First-principles data

Formula, Space group, System, Method, Remark, ΔE (vs. P4mm phase) [meV atom⁻¹]
cubic PbTiO3, Pm-3m, started as Pm-3m, DFT (LDA), doubtful: it includes the strain energy of another functional's geometry, -9.86